DFT results

According to vdW-DF2, PbAg₂Se₂ (P3̄m1) has an atomic volume of 28 Å3/atom.